## wurtzite AlN in P63mc, Mg_Al-O_N complex, charge 0
r2SCAN results
mean QTAIM charge q(Al) of 3 atoms 2.4 Å from the centre of the defect: 2.41 e
mean QTAIM charge q(N) of 2 atoms 2.5 Å from the centre of the defect: -2.37 e
N Bader charge (one atom, 2.6 Å from the defect center): -2.37 e
N Bader charge (one atom, 2.9 Å from the defect center): -2.40 e
mean QTAIM charge q(N) of 2 atoms 3.2 Å from the centre of the defect: -2.40 e
Al Bader charge (one atom, 3.3 Å from the defect center): 2.40 e